formula; system; functional; remark; result
clean rutile TiO₂(110) slab; ordered monolayer of the alcohol C18H38O (R-OH → RO* + H*, R = octadecyl, H* on a surface anion), 3.49 molecules/nm², 2 per cell; BEEF-vdW on rev-vdW-DF2 geometries; "this kind of calculation missed its lab check; sensitive to the slab's thickness; such changes were mostly too negative; protons moved, so the layer isn't quite the equation's product"; change in work function after coating, taken as the vacuum-level step with band bending neglected -1.62 eV
clean Pt(111) single-crystal surface; ordered monolayer of the phosphonic acid C11H25O4P (R-PO(OH)2 → RPO3H* + ½ H2, R = 11-hydroxyundecyl), 3.75 molecules/nm², 1 per cell; r2SCAN+rVV10 on rev-vdW-DF2 geometries; "this kind of calculation missed its lab check; such changes were mostly too negative"; work function difference (coated minus uncoated) -1.30 eV
bare (001) surface of the monoclinic polymorph of ZrO₂; ordered monolayer of the phosphonic acid C18H39O3P (R-PO(OH)2 → RPO3H* + H*, R = octadecyl, H* on a surface anion), 3.73 molecules/nm², 1 per cell; optB88-vdW on rev-vdW-DF2 geometries; "this kind of calculation missed its lab check; such changes were mostly too negative; the surface may rebuild to a lower form; includes a rearrangement of the surface"; change in work function after coating, taken as the vacuum-level step with band bending neglected -1.28 eV
clean Rh(111) single-crystal surface; ordered monolayer of the carboxylic acid C8H8O2 (R-COOH → RCOO* + ½ H2, R = benzyl), 4.02 molecules/nm², 2 per cell; optB88-vdW on rev-vdW-DF2 geometries; "this kind of calculation missed its lab check; such changes were mostly too negative; noisy by about 0.05 eV"; work function difference (coated minus uncoated) -1.25 eV
clean RuO₂(110); ordered monolayer of the sulfonic acid C8H18O3S (R-SO3H → RSO3* + H*, R = octyl, H* on a surface anion), 5.1 molecules/nm², 2 per cell; rev-vdW-DF2; "this kind of calculation missed its lab check; r2SCAN+rVV10's magnetism here may be an artefact; such changes were mostly too negative; not every molecule is bonded to the surface; protons moved, so the layer isn't quite the equation's product; without spin, though the layer may be magnetic"; work function difference (coated minus uncoated) -0.84 eV
bare Ir(111); ordered monolayer of the alkyne C10H18 (R-C≡CH → RCC* + ½ H2, R = octyl), 5.24 molecules per nm², 1 per cell; r2SCAN+rVV10 on rev-vdW-DF2 geometries; "this kind of calculation missed its lab check; such changes were mostly too negative"; work function difference (coated minus uncoated) -2.67 eV
clean Ni(111) single-crystal surface; ordered monolayer of the sulfonic acid C8H18O3S (R-SO3H → RSO3* + ½ H2, R = octyl), 4.81 molecules/nm², 1 per cell; r2SCAN+rVV10 on rev-vdW-DF2 geometries; "this kind of calculation missed its lab check; such changes were mostly too negative"; work function difference (coated minus uncoated) -0.51 eV
clean AlN(10-10); ordered monolayer of the thiol C11H22S (R-SH → RS* + H*, R = undec-10-enyl, H* on a surface anion), 3.24 molecules/nm², 1 per cell; rev-vdW-DF2; "this kind of calculation missed its lab check; such changes were mostly too negative"; change in work function after coating, taken as the vacuum-level step with band bending neglected -0.64 eV
clean GaN(10-10); ordered monolayer of the carboxylic acid C7HF5O2 (R-COOH → RCOO* + H*, R = pentafluorophenyl, H* on a surface anion), 2.43 molecules/nm², 2 per cell; r2SCAN+rVV10 on rev-vdW-DF2 geometries; "this kind of calculation missed its lab check; such changes were mostly too negative"; change in work function after coating, taken as the vacuum-level step with band bending neglected -0.45 eV